Tl2ThBr4Cl2 (space group C2/m) | r²SCAN shifted to the HSE06 gap + spin-orbit coupling | refractive index n at 51° from [100] (λ = 589 nm) 2.06 | refractive index n_b at 589 nm 2.07 | n(589 nm) at 13° from c 2.11